Calculated properties

| formula | symmetry | system | functional | result |
|---|---|---|---|---|
| Ti5NbRu6 | Immm | (001) surface, 19.5 Å film | r2SCAN+SOC | mean density of states in a window of roughly ±0.2 eV centred on E_F 0.488 states/eV per atom |
| orthorhombic strontium zirconium selenide SrZrSe3 (0 1 0) surface | Pnma | 7.9-Å-thick slab | HSE06 | electron affinity 3.7 eV |